Computed values

Calculations on the thermal ALD recipe for Ru on Ru(0001) (Ru(acac)3 dose, purge, Si2H6 dose, purge) (doses: 10 Pa for 2 s then 100 Pa for 10 s, with 5 s purges, acac: acetylacetonate) with a mean-field microkinetic model on optB88-vdW//rev-vdW-DF2 (worse than guessing on published processes) (remark: this model missed its lab check; the model has no sink for the precursor's carbon, so any that stays limits growth; no growth of Ru, with solid SiC favoured; that may be false, as this functional puts deposition too far uphill) yield a net growth per cycle (GPC) of Ru at 100 °C of 0.00 atoms/nm², a net growth per cycle (GPC) of Ru at 200 °C of 0.00 atoms/nm², a net growth per cycle (GPC) of Ru at 300 °C of 0.00 atoms/nm² and a net growth per cycle (GPC) of Ru at 400 °C of 0.00 atoms/nm².